{"compound": "glassy Al-Si-Ti-O (cation ratio Al:Si:Ti = 62:20:18)", "method": "r2SCAN", "remark": "a learned potential made the glass", "static dielectric constant": 9.57}
{"compound": "melt-quenched amorphous nickel-silicon-phosphorus (62 at.% Ni, 17 at.% Si and 21 at.% P)", "method": "r2SCAN", "remark": "a learned potential made the glass", "ρ [g cm⁻³]": 6.863, "mean coordination": 10.5, "average bond distance [angstrom]": 2.449, "energy of formation ΔE_f [eV per atom]": -0.399}
{"compound": "glassy Si-B-O (cation ratio Si:B = 62:38)", "method": "r2SCAN", "remark": "a learned potential made the glass", "static dielectric constant": 3.65}
{"compound": "glassy arsenic-sulfur (47 at.% As and 53 at.% S)", "method": "r²SCAN+rVV10", "remark": "a learned potential made the glass", "ρ [g cm⁻³]": 3.326, "tensile modulus [GPa]": 14.9, "mean coordination": 2.47, "average bond distance [angstrom]": 2.315, "energy of formation ΔE_f [eV per atom]": -0.0474}
{"compound": "glassy Si27.2Ta7.2O51.8N13.8", "method": "r2SCAN", "remark": "a learned potential made the glass", "per-atom formation energy [eV per atom]": -2.451}
{"compound": "glassy Al-La-Hf-O (cation ratio Al:La:Hf = 74:18:8)", "method": "r²SCAN+rVV10", "remark": "a learned potential made the glass", "ρ [g cm⁻³]": 4.554, "tensile modulus [GPa]": 130, "⟨CN_cation⟩": 5.16, "average bond distance [angstrom]": 2.023, "energy of formation ΔE_f [eV per atom]": -3.39}
{"compound": "glassy B21.5Si11.7La7.3O45.2N14.3", "method": "r²SCAN+rVV10", "remark": "a learned potential made the glass", "ρ [g cm⁻³]": 3.379, "tensile modulus [GPa]": 79.6, "⟨CN_cation⟩": 4.12, "average bond distance [angstrom]": 1.846, "energy of formation ΔE_f [eV per atom]": -2.45}
{"compound": "amorphous Al35Hf23Y23Ti19 oxide", "method": "r²SCAN with HSE06's shift", "remark": "a learned potential made the glass", "computed band gap energy by the Tauc method [eV]": 4.55, "refractive index (633 nm)": 1.996}
{"compound": "amorphous Mo77Fe23", "method": "r2SCAN", "remark": "a learned potential made the glass", "ρ [g cm⁻³]": 9.577, "mean coordination": 12.9, "average bond distance [angstrom]": 2.817, "energy of formation ΔE_f [eV per atom]": 0.329}
{"compound": "glassy Al31.4Hf9.4O46.2N13", "method": "r²SCAN+rVV10", "remark": "a learned potential made the glass", "ρ [g cm⁻³]": 4.996, "tensile modulus [GPa]": 161, "⟨CN_cation⟩": 4.76, "average bond distance [angstrom]": 1.915, "energy of formation ΔE_f [eV per atom]": -2.87}
{"compound": "glassy Hf-Ti-Sr-O (cation ratio Hf:Ti:Sr = 56:24:20)", "method": "r²SCAN with HSE06's shift", "remark": "a learned potential made the glass", "computed band gap energy by the Tauc method [eV]": 4.50, "refractive index (633 nm)": 2.048}
{"compound": "glassy Zn-Ga-Sn-O (cation ratio Zn:Ga:Sn = 56:26:18)", "method": "r²SCAN+rVV10", "remark": "a learned potential made the glass", "ρ [g cm⁻³]": 5.859, "tensile modulus [GPa]": 109, "⟨CN_cation⟩": 4.75, "average bond distance [angstrom]": 1.993, "energy of formation ΔE_f [eV per atom]": -1.74}